DFT results

formula & space group & case & theory & result \\
\hline
MgZnSSe & P3m1 & - & PBEsol & lattice parameter a 3.972 Å; c 6.576 Å; calculated density 3.709 g/cm^3; average distance from each atom to its closest neighbor 2.419 Å; min. internuclear distance 2.394 Å \\
In$_3$Al$_3$N$_4$P$_2$ & P3m1 & In$_\text{Al}$ (q = 0) center (next to 3 N and 1 P), 36-atom cell, from the pure elements & r2SCAN & energy of formation 0.8 eV \\